{"formula": "the aqueous equilibrium [Ce(H2O)8]³⁺ + C6H4NO2⁻ ⇌ [Ce(C6H4NO2)(H2O)7]²⁺ + H2O", "case": "ligand, in any protonation state: picolinate", "xc": "ωB97M-V/SMD//B3LYP-D4 with 12 explicit outer waters", "remark": "this method missed its lab check; the method's mean absolute error on like measurements is 2.5 log units", "log10 of the complex formation constant at 25 °C": 7.1, "standard-state reaction Gibbs free energy (25 °C) [kJ mol⁻¹]": -40.3}
{"formula": "free-standing β-Ga2O3 (100) slab (C2/m phase) with 6 cation layers", "case": "indexed on a 12.2 × 3.0 × 5.8 Å cell, 2×1 cell, bare, doped with 2 Zn for Ga and 1 O vacancy per 35 Å² cell, dopants in the middle layers", "xc": "r²SCAN+rVV10", "remark": "not checked against measurements", "average change in bond vectors upon doping, cation layer 1 counted inward from the surface, mean over both sides [angstrom]": 0.01, "average change in bond vectors upon doping, cation layer 2 counted inward from the surface, mean over both sides [angstrom]": 0.03, "average change in bond vectors upon doping, cation layer 3 counted inward from the surface, mean over both sides [angstrom]": 0.32}
{"formula": "otherwise bare GaSb(110)", "case": "reaction Cl* + H* → HCl(g) (recombinative desorption) at two top atoms that face each other across a trough (Ga-Cl and Sb-H), 1.58 nm² cell", "xc": "transition-state theory on rev-vdW-DF2//r²SCAN+rVV10", "remark": "r2SCAN+rVV10 missed its lab check on barriers; the products lie above the transition state", "log10 of the rate constant in s⁻¹ at 400 °C": 9.8, "log10 of the rate constant in s⁻¹ at 550 °C": 10.3, "log10 of the rate constant in s⁻¹ at 700 °C": 10.7}
{"formula": "bare Re(0001)", "case": "ordered monolayer of the thiol C12H26S (R-SH → RS* + ½ H2, R = dodecyl)", "xc": "BEEF-vdW on rev-vdW-DF2 geometries", "remark": "not checked against measurements; a small difference, which magnifies errors", "incremental reaction energy per added molecule (3.81 → 4.36 nm⁻², negative if exothermic) [eV]": -2.0, "incremental reaction energy per added molecule (4.36 → 5.08 nm⁻², negative if exothermic) [eV]": -1.1}
{"formula": "initially unpassivated 4H-SiC(11-20) with 29.8 nm⁻² adsorbed F", "case": "removal of one surface atom as SiF4(g), 1.07 nm² cell", "xc": "HSE06//r²SCAN+rVV10", "remark": "not checked against measurements; a rebuilt layer, which a real surface needn't reach; an upper bound", "lowest-energy removal cost among the sites examined, any ligands taken off the surface [eV]": -1.56}
{"formula": "hexagonal Ti3SiC2 (titanium silicon carbide)", "sg": "P63/mmc, hexagonal", "case": "Sn hopping between interstitial positions", "xc": "RPBE on r²SCAN geometries", "remark": "not checked against measurements", "migration energy in the (001) plane [eV]": 1.34, "transition-state solution energy of Sn, highest saddle, vs. elemental bulk Sn [eV]": 2.94}
{"formula": "cubic Au (gold)", "sg": "Fm-3m, cubic", "case": "Ag diffusion via vacancies, on Au's site, paired with a vacancy of Au", "xc": "DFT (r2SCAN)", "silver Bader net charge in the minimum-energy state [e]": 0.31, "m_Ag, lowest-energy state [μ_B]": 0, "ground-state relaxation volume [Å³]": -7.0, "minimum Ag-Au distance in the ground state [angstrom]": 2.90}
{"formula": "atomic I coadsorbed with 9.9 preadsorbed F atoms per nm² on Rh(111)", "case": "1.01 nm² cell", "xc": "rev-vdW-DF2", "total net Bader charge summed over the adsorbate atoms [e]": 0.33, "ΔΦ_ads [eV]": -0.67, "highest-frequency harmonic mode of the adsorbate [cm-1]": 150}
{"formula": "[Ir(C3H4N2)(H2O)5]3+ (solvent: water)", "case": "octahedral, singlet, ligand bound by 1 ring N, protonated at ring N; ligand, in any protonation state: imidazole", "xc": "ωB97M-V/SMD//B3LYP-D4 with no outer waters", "intrinsic atomic orbital (IAO) charge of the Ir atom [e]": 1.36, "intrinsic atomic orbital charge on the imidazole ligand [e]": 0.37, "average IAO charge per water ligand [e]": 0.25, "intrinsic atomic orbital (IAO) charge of the most positive hydrogen [e]": 0.457}
{"formula": "zinc-blende cadmium telluride", "sg": "F-43m, cubic", "case": "interstitial Ru atom (Ru(i)), with the pure elements as reservoirs", "xc": "hybrid DFT (HSE06)", "remark": "a lower state may be missing; a hybrid suits this metal reservoir poorly; not checked against measurements", "formation energy for E_F in the middle of the band gap [eV]": 2.60, "stable charge state q at midgap E_F [e]": 1, "formation energy (charge +2, Fermi level at VBM) [eV]": 1.53, "formation energy (charge +1, Fermi level at VBM) [eV]": 1.81, "formation energy (charge 0, Fermi level at VBM) [eV]": 3.03}
{"formula": "Si-O bond breaking by acid hydrolysis (H3O⁺, aqueous) in the SiH(GeH3)2-OH cluster model of SiGe", "case": "3 further explicit waters, etchant at 1 mol/L, associative path", "xc": "ωB97M-V/SMD//B3LYP-D4", "remark": "this method missed its lab check; probably too high, as the hydronium must stay beside the bond", "relative Gibbs energy of the pre-reactive complex (25 °C, separated reactants as zero) [kJ mol⁻¹]": 28.5, "free energy of TS1 (Si–O formation with H transfer) relative to the isolated reactants at 25 °C [kJ mol⁻¹]": 54.3, "ΔG_IM relative to the sum of the isolated reactants (adduct intermediate, T = 25 °C) [kJ mol⁻¹]": 44.4, "Gibbs free energy of TS2 (Si–O bond cleavage with H transfer) relative to the separated reactants at 25 °C [kJ mol⁻¹]": 54.1}
{"formula": "Ru(0001) surface with a monolayer of hydrogen adsorbed at fcc hollow sites", "case": "Ru atom (in a molecule with no bond to the surface; bonded to 10 C) of intact adsorbed Ru(EtCp)2, coverage 0.99 per nm²", "xc": "r²SCAN ΔSCF on r²SCAN+rVV10 geometries", "remark": "not checked against measurements; a charge-transfer final state, so the main line may lie higher; less sure for a transition metal in a compound", "core-level Ru 3d5/2 binding-energy shift (relative to Ru bonded to 10 C in gaseous Ru(EtCp)2, after adding the adsorbate-free surface's work function) [eV]": -0.59, "final-state (screening) part of the Ru 3d5/2 shift (relative to Ru bonded to 10 C in gaseous Ru(EtCp)2, after adding the adsorbate-free surface's work function) [eV]": -1.17}
{"formula": "bare α-Al2O3(0001) treated so that O is replaced by 2 F (5.1 per nm²)", "case": "recoil ejection of AlF from the surface, kick along the outward normal to the group AlF as a whole with ligands that it shared with its neighbours, which has 2 Al-O, 2 Al-F and 1 F-Al bonds to the surface and whose Al lies 1.70 Å below the highest atom, 1.37 nm² cell at 0 K", "xc": "DFT (r2SCAN)", "mean partial charge from Bader analysis on the aluminum attached to it before momentum transfer [e]": 2.52, "mean partial charge from Bader analysis on the fluorine attached to it before momentum transfer [e]": -0.89, "mean partial charge from Bader analysis on the oxygen attached to it before momentum transfer [e]": -1.65}
{"formula": "amorphous In-Ga-Zn oxide (In:Ga:Zn = 1:3:2)", "case": "O atom (neighbours Zn at 1.89 Å (which has 3 O), Zn at 1.96 Å (4 O), Zn at 2.00 Å (4 O), Zn at 2.10 Å (4 O); 2.46 Å from the defect) at an O vacancy (charge +2; the missing O was bonded to 1 In, 1 Ga and 2 Zn; nearest metals Ga at 1.9 Å, Zn at 2.3 Å, Zn at 2.3 Å, In at 2.8 Å and Zn at 3.4 Å)", "xc": "DFT (r2SCAN)", "remark": "not checked against measurements; a learned potential made the glass; without the cell's charged background, about 0.2 eV higher per unit of positive charge; with the core hole its sign may differ", "O 1s XPS binding energy shift (initial-state approximation) referenced to the mean of all O sites in the defect-free film [eV]": 0.14, "O 1s binding energy shift in the initial-state approximation, relative to the same atom without the defect [eV]": 0.80}
{"formula": "one Cd atom on free-standing monolayer 1H-MoTe2 with one Mo vacancy", "case": "at its deepest site", "xc": "r²SCAN+rVV10", "absolute out-of-plane displacement from the sheet mid-plane [angstrom]": 0.00, "electrons lost by Cd according to Bader charge analysis [e]": 0.56, "Hirshfeld magnetic moment of Cd [μ_B]": 0.07, "total magnetic moment [μ_B]": 4, "nearest-neighbor Cd–Te distance [angstrom]": 2.88}
{"formula": "Al(C2H5)I2* on Al/Cu-terminated η2-CuAl(001), Miller indices in the b < c < a setting", "xc": "rev-vdW-DF2", "shortest interfacial Al–Cu bond, adsorbate Al to surface Cu [angstrom]": 2.37, "shortest interfacial I–Al bond, adsorbate I to surface Al [angstrom]": 2.76, "intra-adsorbate Al–C bond length [angstrom]": 1.98, "internal C-C bond length of the adsorbate [angstrom]": 1.53, "intra-adsorbate Al–I bond length [angstrom]": 2.77}
{"formula": "monoclinic hafnium oxide", "case": "vacancy–Ca defect pair (V(O)–Ca(Hf)), on the O site with 3 Hf neighbours at a mean 2.08 Å, net spin 1 μB at charge +1 and 0 μB at charge 0", "xc": "DFT (r2SCAN)", "remark": "one charge is never the lowest (negative U); one charge would lose its carrier to a band; this method missed its lab check", "charge-state transition level (+1/0) referenced to the VBM [eV]": -0.06, "charge-state transition level (+1/0) under the CBM [eV]": 4.65}
{"formula": "(10-10)-oriented LaCl3 surface", "case": "top La atom (originally bonded to 8 Cl) carrying 3 dmae (the surface has 3 Cl fewer; dmae = 2-dimethylaminoethoxide), 1.96 nm² cell", "xc": "r²SCAN+rVV10", "Bader charge on La [e]": 2.17, "sum of the Bader charges of the ligands [e]": -2.04, "outward displacement of the La atom [angstrom]": -0.08, "shortest lanthanum–surface bond length [angstrom]": 2.91, "remaining back-bond count of the La atom to the surface": 5}
{"formula": "NiSi", "sg": "Pnma", "case": "randomly placed Sb atoms on Si sites, 3.1 per 100 lattice sites, or 6% of the Si sites", "xc": "r²SCAN on PBEsol geometries", "N(E_F) [states/(eV atom)]": 0.27}
{"formula": "zircon-type ZrSiO4", "case": "Li at the Zr position (Li(Zr))", "xc": "DD-RSH-CAM", "charge-state transition level (-1/-3) referenced to the VBM [eV]": 2.74, "charge-state transition level (-1/-3) under the CBM [eV]": 5.26}
{"formula": "Si-for-C substitution in the near-interface region of the SiO2/4H-SiC(11-20) stack", "case": "3.8 Å into the 4H-SiC from interface 1, at a site bonded to 4 Si", "xc": "TASK", "remark": "one site in one model; one charge is only metastable; the same calculation in HSE06 missed its lab check", "ε(+2/+1) − E_VBM, 4H-SiC [eV]": -0.33}
{"formula": "CoCp2 adsorbed on bare β-Ga2O3(010)", "case": "coverage 0.73 per nm², reacted: split into CoC5H5 (on O) and C5H5 (on Ga), 5 Co-C bonds opened", "xc": "HSE06-D3//r²SCAN+rVV10", "remark": "not checked against measurements; the surface is metastable, as it has a lower form; other products may be lower", "reactive adsorption energy from the gas (negative if exothermic) [eV]": -2.44}
{"formula": "oxygen vacancy near the interface between amorphous Al2O3 and ZnO(11-20)", "case": "5.5 Å into the ZnO from interface 1, at a site bonded to 4 Zn", "xc": "hybrid DFT (HSE06)", "remark": "one site in one model", "total spin magnetisation in charge state +1 [μ_B]": 1, "shortest Zn-Zn distance across the vacancy in charge state +1 [angstrom]": 3.31, "largest Hirshfeld atomic magnetic moment, on Zn, in charge state +1 [μ_B]": 0.18}
{"formula": "adsorbate-free Cu (111) facet", "case": "surface Cu atom (bonded to 9 Cu, and to C of the adsorbate; level with the adsorbate-free surface's top heavy atom; one of 3 alike) beside intact adsorbed C2H5, coverage 1.14 per nm²", "xc": "r²SCAN on r²SCAN+rVV10 geometries", "ground-state Bader charge of Cu [e]": 0.12, "Bader charge of Cu with the core hole (hole charge included) [e]": 0.61, "full span of initial-state Cu 2p3/2 XPS shifts within the set of like atoms (highest − lowest) [eV]": 0.06}
{"formula": "gas-phase dissociative ionization e⁻ + Mo(allyl)(CO)2 → Mo(allyl)(CO)⁺ + CO + 2 e⁻", "xc": "CCSD(T)//ωB97X-D3(BJ)", "remark": "not checked against measurements; some of this molecule's thresholds have a large triples correction; a ground state's spin is unsure", "0 K thermochemical limit for the reaction [eV]": 8.26}
{"formula": "non-crystalline In–Ga–Zn oxide with [In]:[Ga]:[Zn] = 2:1:3", "case": "In atom (bonded to 6 O; 3.71 Å from the defect) at an O vacancy (charge +2; the missing O was bonded to 1 In, 1 Ga and 2 Zn; nearest metals Zn at 2.2 Å, Ga at 2.3 Å, Zn at 2.4 Å, In at 2.6 Å and Zn at 3.4 Å)", "xc": "LAK on r²SCAN geometries", "remark": "such values missed their lab check, which had only other elements; a learned potential made the glass", "¹¹⁵In quadrupolar coupling constant C_Q [MHz]": -225}
{"formula": "gas-phase silylation reaction ReF6 + SiHCl3 → Re(SiCl3)F5 + HF", "xc": "ωB97X-D3(BJ)", "new Re–Si bond length in the first product [angstrom]": 2.50, "MBO of the newly formed Re–Si bond in product 1": 0.88, "Hirshfeld stockholder charge on the first product's rhenium atom [e]": 0.72, "length of the newly formed H–F bond in the second product [angstrom]": 0.93, "Mayer bond order of the new H-F bond in the second product": 0.97}
{"formula": "amorphous In-Zn-O with In:Zn = 1:3", "case": "Zn atom (bonded to 4 O; 3.51 Å from the defect) at an O vacancy (charge +2; the missing O was bonded to 4 Zn; nearest metals Zn at 2.2 Å, Zn at 2.4 Å, Zn at 2.5 Å, Zn at 2.8 Å and Zn at 3.5 Å)", "xc": "DFT (r2SCAN)", "remark": "such values missed their lab check; a learned potential made the glass", "⁶⁷Zn quadrupole coupling C_Q (eQV_zz/h) [MHz]": -15.2, "EFG asymmetry parameter η": 0.23}
{"formula": "organosilicate glass (SiCOH) with one methyl group to each Si (modelled as Si22C22O33H66)", "case": "reaction Si-O + H2S → Si-SH + H-O of one molecule with one Si-O bond, at one 1.62 Å bond picked as typical, with the attacked Si bonded to 3 O and 1 C, and the leaving O to 2 Si at an angle of 148° to the bond", "xc": "PBE0-D3(BJ) on r²SCAN+rVV10 geometries", "remark": "the glass is a bond-switching model", "theoretical E_LUMO − E_HOMO at Γ for the starting cell without the molecule [eV]": 7.65, "theoretical HOMO–LUMO gap of the reactant-complex cell at Γ [eV]": 6.70, "theoretical E_g (Γ point, TS) [eV]": 5.88, "theoretical Γ-point electronic gap of the cell in the reaction's final state [eV]": 6.76}
{"formula": "gaseous NbCl5(SMe2)", "case": "name: pentachloro(dimethyl sulfide)niobium", "xc": "B2GP-PLYP-D3(BJ)//ωB97X-D3(BJ)", "remark": "not checked against measurements; DFT may falsely share the charge between the ion's pieces", "adiabatic ionization energy (AIE) with the cation as a loose complex of fragments [eV]": 8.88}
{"formula": "interstitial Au in amorphous HfO2", "case": "charge 0, mean over cells' lowest sites", "xc": "DD-PBE0 on r²SCAN geometries", "remark": "not checked against measurements; a learned potential made the glass", "solution energy relative to an isolated Au atom [eV]": 0.19}
{"formula": "1.4×10²¹ cm⁻³ Be-doped InAlP2 (P-4m2 host, Al-site dopant fraction 12.5%)", "case": "ordered alloy, periodic array of neutral dopants, at the undoped r2SCAN lattice, no spin-orbit coupling", "xc": "DFT (r2SCAN)", "remark": "not checked against measurements", "relative band velocity at E_F (doped/undoped, with the dopant-array band-folding correction)": 1.01, "spectral weight of the band crossing E_F after unfolding [%]": 94, "beryllium admixture in the band at the Fermi energy [%]": 1.2, "projected weight of the undoped band on the atom to be replaced, at the Fermi surface [%]": 0.7}